Calculations on P21/c ZrO₂ with 3.12% of the cations replaced by La and 3.12% by V (fully relaxed, single Zr₃₀LaVO₆₄ SQS) with DFT-r2SCAN (remark: not checked against measurements) yield a mean high-frequency relative permittivity of 4.92. Calculations on HfO₂:(Al,P) in the polar Pca2₁ phase, on 3.12% and 3.12% of cation sites respectively (fully relaxed, single Hf₃₀AlPO₆₄ SQS) with DFT-PBEsol (remark: not checked against measurements; a more distorted form of the stress-free polar phase is lower) yield a mean high-frequency relative permittivity of 5.02.